Computed values

With HSE06, we obtain for YPdAl [Pnma] (relaxed using the r2SCAN functional, b the shortest axis and c the longest) a ballistic conductance per area (across the (001) plane) of 0.292 ×10¹⁵ S/m², a ballistic conductance per area (across the (100) plane) of 0.359 ×10¹⁵ S/m², a ballistic conductance per area (across the (010) plane) of 0.394 ×10¹⁵ S/m², a ballistic conductance per area (across the (110) plane) of 0.407 ×10¹⁵ S/m², a ballistic conductance per area (across the (101) plane) of 0.360 ×10¹⁵ S/m² and a ballistic conductance per area (across the (011) plane) of 0.389 ×10¹⁵ S/m².
Calculations on an interstitial Au atom in m-hafnium dioxide (spin magnetic moments of 0 and 1 μB in charge states +3 and +2, respectively) with HSE06 (remark: one charge is never the lowest (negative U)) yield a transition level above valence band (+3/+2) of 2.17 eV and a transition level below conduction band (+3/+2) of 3.55 eV.
Calculations on the reaction Hf(NMe2)4 → Hf(NMe2)3* + NMe2* (Hf(NMe2)4 = tetrakis(dimethylamido)hafnium) at a full inhibitor layer of 3-hexyne (bound by hexyne → C6H9* + ½ H2; 2.7 per nm²) on bare Cu(111) surface (in-plane cell area 1.48 nm²) with r2SCAN+rVV10 (remark: not checked against measurements; an unconfirmed saddle) yield a transition-state energy (relative to the separated reactants) of 1.30 eV and an activation barrier (from the adsorbed state) of 1.99 eV.
Calculations on gaseous RuCp (name: (cyclopentadienyl)ruthenium) with ωB97M-V//ωB97X-D3(BJ) (remark: a ground state's spin is unsure) yield a Ru 5s share of the extra electron's orbital in the relaxed anion of 83 %, a share of the extra electron's orbital in the relaxed anion that lies outside the free atoms' occupied shells of 10 % and a root-mean-square radius of the extra electron's orbital in the relaxed anion of 2.4 Å.
Calculations on Be-substituted Pbca HfO2 (antipolar orthorhombic), Be/(all cations) = 6.25%, compensating O vacancy site fraction = 3.12% (zero external stress, random alloy modelled by one Hf30Be2O62 SQS) with HSE06 on r2SCAN+rVV10 geometries (remark: not checked against measurements) yield an energy relative to the polar Pca21 phase of 0.6 meV per formula unit.
With LDA, we obtain for wurtzite AlN alloyed with Y at 50% of the cation sites (zero external stress, random alloy modelled by one Al24Y24N48 SQS) a longitudinal sound speed along c at open circuit of 7.06 km/s.
Calculations on the gas-phase dissociative electron attachment e⁻ + Ir(MeCp)(chd) → Ir(chd)⁻ + MeCp (chd: 1,3-cyclohexadiene) with ωB97M-V//ωB97X-D3(BJ) (remark: not checked against measurements) yield a thermochemical threshold energy at 0 K of 4.88 eV.
With PBE0-D3(BJ)//ωB97X-D3(BJ), we obtain for the gas-phase dissociative ionization e⁻ + AlMe(OSiMe3) → Al(OSiMe3) + CH3⁺ + 2 e⁻ (remark: not checked against measurements) a thermochemical threshold energy at 0 K of 11.46 eV.
Calculations on ruthenium monoaluminide [Pm-3m] with RPBE + defect scattering theory (remark: not checked against measurements) yield a residual resistivity per at.% of excess Ru (dilute limit, with Ru on Al's site as the compensating defect) of 6.23 μΩ cm and a residual resistivity per at.% of excess Al (dilute limit, with Al on Ru's site as the compensating defect) of 7.25 μΩ cm.
Calculations on the aqueous cleavage of the Si-N bond of Si(NHSiH3)2(NH2)-NHSiH3 (a cluster model of silicon nitride) by HF with H3O⁺ (3 further explicit waters, etchant at 1 mol/L, its parts already together, associative path) with LC-ωPBE-D3(BJ)/SMD//B3LYP-D4 (remark: this method missed its lab check; the change with temperature is unreliable; probably overstates the barrier, as another protonated group would leave first; ωB97M-V's Si-N barriers are far below those from measured etch rates) yield a log10 of the Eyring rate per bond in s⁻¹ (80 °C, 1 mol/L of preassociated etchant) of 7.8.
Calculations on fluorite-type PtIn2 (r2SCAN-relaxed structure) with PBEsol yield a mean Fermi velocity of 11.7 ×10⁵ m/s.
With r2SCAN + Boltzmann transport with a constant mean free path, we obtain for Li2PdGa [F-43m] (r2SCAN-relaxed structure) (remark: this method missed its lab check; the mean Hall coefficient's sign depends on the scattering that is assumed; the bands' parts of the mean Hall coefficient nearly cancel, so unequal scattering could change even its sign) an ordinary weak-field Hall coefficient at 295 K (negative if electron-like) of -0.071 ×10⁻¹⁰ m³/C.
Calculations on gaseous FeS2 (name: iron disulfide) with ωB97M-V//ωB97X-D3(BJ) (remark: a ground state's spin is unsure; spin-contaminated) yield a change in the cation's energy on relaxing from the neutral's geometry (the cation is rearranged) of -2.45 eV and a change in the anion's energy on relaxing from the neutral's geometry of -0.35 eV.
Calculations on wurtzite ZnO alloyed with Mg at 50% of the cation sites ((0001) film, equibiaxial strain +1%, one SQS realization, cell contents Zn24Mg24O48) with r²SCAN (remark: not checked against measurements) yield a static permittivity perpendicular to c (at fixed strain) of 6.87 and a static permittivity along c (at fixed strain) of 8.16.
Calculations on the reaction [C2H2N3]* + HfCp(NMe2)3 → NMe2* + [C2H2N3]Hf(C5H5)(NMe2)2 (HfCp(NMe2)3 = (cyclopentadienyl)tris(dimethylamido)hafnium) at a full inhibitor layer of 1,2,4-triazole (bound by triazole + OH* → C2H2N3* + H2O; 3.4 per nm²), less one molecule per cell, on a-SiO2 (4.1 OH/nm²) (in-plane cell area 1.45 nm²) with rev-vdW-DF2//r2SCAN+rVV10 (remark: not checked against measurements; a higher saddle may lie on the way; an unconfirmed saddle; one patch of a glass that a learned potential made; the slab has a lower form) yield a transition-state energy (relative to the separated reactants) of -0.20 eV and an activation barrier (from the adsorbed state) of 0.65 eV.
With r²SCAN, we obtain for ZnO with 66.7% cation-site Mg doping in the layered-hexagonal (h-BN-type) phase, layers held planar (pinned to the wurtzite polymorph's (0001) surface mesh, biaxial in-plane strain of +1%, cation disorder from a single Mg32Zn16O48 SQS) (remark: not checked against measurements) a lattice constant a of 3.296 Å and a lattice constant c of 4.463 Å.
With B3LYP-D4/C-PCM, we obtain for the first intermediate in the aqueous cleavage of the Si-N bond of Si(CH3)(OH)2-NHSiH3 (a cluster model of SiCN) by F⁻ (3 further explicit waters, etchant at 1 mol/L, associative path; at this point: adduct) a Si-N distance (bond to the leaving group) of 1.763 Å, a Si-F distance (new bond) of 1.810 Å and an angle between the new bond and the bond to the leaving group of 86 degrees.
With rev-vdW-DF2, we obtain for AlCl2 adsorbed on Al/Sc-terminated Al3Sc(111) a net Bader charge on the adsorbate of -0.58 e, a work function change on adsorption (one adsorbate per 1.16 nm²) of 0.50 eV and a highest harmonic wavenumber of the adsorbate of 519 cm-1.
Calculations on substitutional iridium on an zirconium site in a-Ru50Zr50 (site average) with r²SCAN (remark: not checked against measurements; a learned potential made the glass; only 1 site gave a value) yield a substitution energy (against bulk Ir and bulk Zr) of 1.18 eV.
Calculations on the reaction MoCl5 → MoCl4* + Cl* at a full inhibitor layer of butanal (bound by butanal → C4H7O* + H*; 3.8 per nm²), less one molecule per cell, on clean C54-TiSi2(001) surface (in-plane cell area 1.57 nm²) with optB88-vdW//r2SCAN+rVV10 (remark: not checked against measurements; other bonds change too; the inhibitors move aside, over an unknown barrier; the slab has a lower form) yield a reaction energy (from the separated reactants to the adsorbed products) of -3.81 eV.
With r²SCAN, we obtain for wurtzite AlN alloyed with Lu at 8.33% of the cation sites ((0001) layer biaxially strained by -2%, one quasi-random Al44Lu4N48 structure, one polar domain) (remark: the same calculation in r2SCAN+rVV10 missed its lab check) a piezoelectric constant d33,f of a clamped film (along its normal) of 3.25 pm/V.
Calculations on an O atom (bonded to 3 In; 3.84 Å from the defect) at an O vacancy (charge +2; the missing O was bonded to 4 In; nearest metals In at 2.2 Å, In at 2.2 Å, In at 2.7 Å, In at 3.4 Å and In at 3.7 Å) in amorphous mixed oxide of indium, gallium and zinc in the atomic proportions 4:1:1 with r²SCAN (remark: such values missed their lab check; a learned potential made the glass; includes a lasting rearrangement of the glass) yield a quadrupole coupling C_Q of ¹⁷O of 5.17 MHz and a field-gradient asymmetry η of 0.34.
Calculations on a free-standing 1.07 nm diameter [001] nanowire of nickel monosilicide [Pnma] (42 atoms/cell, cell formula Ni21Si21) with PBEsol on rescaled r2SCAN geometries (remark: this method missed its lab check on elements' work functions; partly reconstructed from the ideal cut) yield a work function of 4.60 eV.
With PBEsol on r2SCAN+rVV10 geometries, we obtain for Al impurity replacing Hf at the 180° DW on (010) in the polar o-phase (Pca2_1) of HfO2 (with the tetragonal pattern reversed and the polar layers in register, which is locally Pbca, at -2% biaxial strain across the polar axis, charge -1, defect at (0, 0, 0) of the non-polar parent's cell, one defect per 52 Å² of wall) (remark: not checked against measurements; uncorrected for its images' field, which can attract the wall) a binding energy to the wall (positive if they attract) of 0.018 eV and a size of its energy difference between the two domains of 0.000 eV.
Calculations on gaseous Ni(CO)3(OH2) (name: aquatricarbonylnickel) with r2SCAN-D4//ωB97X-D3(BJ) (remark: not checked against measurements) yield a vertical electron affinity of 0.58 eV, an adiabatic electron affinity (the anion is in loosely held pieces) of 1.49 eV and an anion vertical detachment energy (the anion is in loosely held pieces) of 1.83 eV.
Calculations on the reaction O-H* + MoF6 → O-MoF5* + HF on OH-terminated a-MoO3 (4.1 OH/nm²) as a model for molybdenum native oxide (at a gas pressure of 10 Pa, in a 1.46 nm² simulation cell) with transition-state theory on ωB97M-V//r2SCAN+rVV10 (remark: r2SCAN+rVV10 missed its lab check on sticking probabilities; a higher saddle may lie on the way; an unconfirmed saddle; an upper limit; from a constrained structure, not a true saddle; one patch of a glass that a learned potential made) yield a Arrhenius activation energy of the reaction from the adsorbed state (250 °C) of 0.94 eV, a log10 of the rate constant of the reaction from the adsorbed state in s⁻¹ (250 °C) of 4.3 and a log10 of the reaction probability per collision (250 °C) of -11.8.
Calculations on splitting of chemisorbed CH3CHCH2 into adsorbed CH2CHCH2 and a hydrogen adatom on Si-terminated CoSi2(111) with rev-vdW-DF2 (remark: not checked against measurements) yield a reaction energy (each species adsorbed separately) of -0.09 eV.
Calculations on 4H-SiC (P63mc) with P on 6.25% of the C sites (3.0×10²¹ cm⁻³) (periodic array of neutral dopants, site beside 4 Si (hexagonal), at the undoped r2SCAN lattice, site symmetry 3m, no spin-orbit coupling) with TASK on r2SCAN geometries (remark: not checked against measurements; another form is close in energy, and other methods may prefer it; its carriers are neither clearly free nor bound) yield a shift of the valence band edge on doping (aligned at the host's cores) of 0.347 eV, a spectral weight kept by the valence band edge of 64 % and a share of the valence band edge on P of 27 %.
Calculations on Cl atom loss from gaseous SiH2ClBr to form SiH2Br with r2SCAN-D4//ωB97X-D3(BJ) (remark: not checked against measurements) yield a bond dissociation energy at 0 K of 4.55 eV.
Calculations on Hf(NMe2)4 adsorbed on Ge(100)-(2×1), with one Cl on each dimer atom (coverage 0.78 per nm², reacted: HfC8H24N4Cl (with Cl from the surface, on Ge)) with HSE06-D3//r2SCAN+rVV10 (remark: not checked against measurements; other products may be lower) yield a reactive adsorption energy from the gas (negative if exothermic) of -1.29 eV.
Calculations on A15 Mo3Al (monocrystalline, zero surface specularity, mean over crystallographic orientations) with r2SCAN + a Boltzmann size-effect model (remark: not checked against measurements; its bulk resistivity comes from a calculation that missed its lab check) yield a thin-film resistivity at 295 K (5 nm thick) of 35.2 μΩ cm, a thin-film resistivity at 295 K (10 nm thick) of 28.1 μΩ cm, a thin-film resistivity at 295 K (20 nm thick) of 24.4 μΩ cm and a thin-film resistivity at 295 K (50 nm thick) of 22.4 μΩ cm.
Calculations on the band of the O-H stretch of weakly hydrogen-bonded OH bonded to two Al (2 modes per cell) at the reacting site after the step O-H* + SiCl4 → O-SiCl3* + HCl on hydroxylated α-Al2O3(0001) surface with 15.3 bridging OH groups per nm² (1.4 nm² per periodic cell) with r2SCAN+rVV10 (remark: such values missed their lab check in r2SCAN+rVV10; the product may have lower forms) yield a harmonic wavenumber of the band's lowest mode of 3806 cm-1, a harmonic wavenumber of the band's highest mode of 3826 cm-1, a harmonic wavenumber (as seen by a field normal to the surface) of 3818 cm-1 and a harmonic wavenumber (as seen by a field parallel to the surface) of 3811 cm-1.